Computed values

At the PET-OMat-S+D3(BJ) (machine-learned potential) level, the Zr2Pt2AlBi (110) surface (I-42d, no. 122) (slab thickness = 6.7 Å) shows a γ<sub>surf</sub> of 1.95 J m⁻².
According to PBEsol, the (101) surface of Ag3Cu2 (P4/nmm) (11.2 Å film) has an electronic density of states near the Fermi level (within about 0.2 eV) of 0.287 states/eV per atom.
At the HSE06 level, the Pt-Mg-Ga compound Pt<sub>4</sub>MgGa<sub>5</sub> (Cm, monoclinic) shows a cell volume per atom of 16.6 Å3/atom.
According to PBEsol, the Ni-Co-Pt compound NiCo<sub>2</sub>Pt (P3m1, trigonal) has a cell volume per atom of 11.9 Å3/atom.
At the LDA level, neutral Ag on the As site (Ag<sub>As</sub>) in Ag<sub>2</sub>ZnAsS<sub>4</sub> (I-4, tetragonal) (32-atom cell, chemical potentials of the pure elements) (remark: doubtful: it includes the strain energy of another functional's geometry) shows a formation energy of 0.73 eV.
At the PBEsol level, the neutral B interstitial (B<sub>i</sub>) in strontium palladium arsenide Sr<sub>2</sub>Pd<sub>4</sub>As<sub>3</sub> (C2, monoclinic) (36-atom cell, chemical potentials of the pure elements) shows a formation energy of 0.66 eV.
At the r²SCAN+SOC level, a Pt-on-Ir substitution (Pt<sub>Ir</sub>) (6-fold site) in iridium nickel silicide Ir<sub>3</sub>Ni<sub>5</sub>Si<sub>8</sub> (Cm, monoclinic) (1 in every 6 substituted) shows an electronic density of states near the Fermi level (within about 0.4 eV) of 0.230 states/eV per atom.
According to MACE-MPA-0 (machine-learned potential), Al<sub>3</sub>Ga<sub>3</sub>PAs<sub>2</sub>Sb<sub>3</sub> (Cm, monoclinic) has a polycrystalline longitudinal sound velocity of 4.656 km/s, a polycrystalline transverse sound velocity of 2.556 km/s and an elastic Debye temperature θ<sub>D</sub> of 286.2 K.
At the HISS level, a (110)-oriented surface of strontium calcium sulfide Sr<sub>3</sub>CaS<sub>4</sub> (P4/mmm, tetragonal) (5.9 Å slab) shows a theoretical smallest valence-to-conduction band gap at the same k-point of 4.240 eV.
According to vdW-DF, the Ba-Sn-In compound Ba<sub>2</sub>SnIn (Cm, monoclinic) has a theoretical electronic band gap of 0.00 eV.
At the EAM (force field) level, the Co-Pd-Ni compound Co<sub>6</sub>PdNi (P3m1, trigonal) (remark: without LO-TO splitting) shows a top zone-centre optical mode of 313 cm-1.
At the PET-OMat-S (machine-learned potential) level, a (110)-oriented surface of Ti-Ta-Mn compound TiTa<sub>4</sub>Mn<sub>5</sub> (P4/mmm, tetragonal) (6.4 Å slab) shows a γ<sub>surf</sub> of 2.67 J m⁻².
At the r²SCAN level, the neutral H interstitial (H<sub>i</sub>) in alpha-SrGeP<sub>2</sub>O<sub>8</sub> (48-atom host supercell) shows a theoretical largest spacing between adjacent energy levels near the Fermi level of 2.729 eV and a theoretical HOMO-LUMO gap of 1.148 eV.
At the r²SCAN+rVV10 level, a (110)-oriented surface of Th-Ni-Pb compound ThNiPb (F-43m, cubic) (13.9 Å slab) shows a VBM depth below vacuum of 3.62 eV.
At the PBEsol level, the Sc-Ag-Zn compound ScAg<sub>8</sub>Zn<sub>2</sub> (C2/m, monoclinic) shows an electronic density of states near the Fermi level (within about 0.4 eV) of 0.296 states/eV per atom, a G<sub>VRH</sub> of 35.87 GPa, a Hill-averaged Young's modulus of 97.29 GPa, a ν (Hill average) of 0.356, a polycrystalline longitudinal sound velocity of 4.102 km/s and a polycrystalline transverse sound velocity of 1.939 km/s.
According to PBEsol, a neutral Cd vacancy (V<sub>Cd</sub>) in Cd<sub>2</sub>OTe (I-42d, tetragonal) (32-atom cell, chemical potentials of the pure elements) has a formation energy of 1.90 eV.
According to r²SCAN, a neutral Te vacancy (V<sub>Te</sub>) (site 2 of 3) in yttrium gallium telluride Y<sub>6</sub>GaTe<sub>5</sub> (C2/m, monoclinic) (36-atom host supercell) has an electronic density of states near the Fermi level (within about 0.4 eV) of 0.453 states/eV per atom.
At the TM level, K<sub>2</sub>H<sub>2</sub>FeOF<sub>5</sub> (C2/c, monoclinic) shows a largest local magnetic moment (spin contribution) of 4.173 μ_B.
At the r²SCAN level, a neutral Pt vacancy (site 4 of 4) in Ti2Pt9In (P4/mmm) (24-atom cell, from the pure elements) shows a formation energy of 1.49 eV.
At the PBEsol level, S substituting for Te in Bi2O2Te (I4/mmm) (1 in 5) shows an energy of substitution of -0.18 eV.
At the PBEsol level, the (110) surface of Ta2Pd3 (I4/mmm) (6.0 Å film) shows a workfunction of 4.53 eV.
According to BEEF-vdW, a Ga-on-Si substitution (Ga<sub>Si</sub>) (site 3 of 4) in Pt<sub>3</sub>Ni<sub>3</sub>Ge<sub>2</sub>Si<sub>4</sub> (Pmm2, orthorhombic) (1 in every 16 substituted) has an electronic density of states near the Fermi level (within about 0.4 eV) of 0.275 states/eV per atom.
According to HSE06, a (10-10)-oriented surface of Ca-Mg-Cu compound CaMgCu (P-62m, hexagonal) (13.0 Å slab) has a workfunction of 2.89 eV.
According to HSE03, a (110)-oriented surface of Sr<sub>2</sub>Nb<sub>2</sub>O<sub>7</sub> (strontium pyroniobate) (C2/m, monoclinic) (16.9 Å slab) has an electron affinity of 1.78 eV.